DFT results

(010) orthorhombic NiAu5Cu6 surface (space group Cmmm), 5.8-Å-thick slab | EAM (force field) | γ_surf: 1.35 J m⁻²
Ca2MgZn4Ge3 (space group P-4m2), Ag substituting for Mg, 1 in 4 | LDA | average DOS within approximately ±0.4 eV of the Fermi level: 0.216 states/eV per atom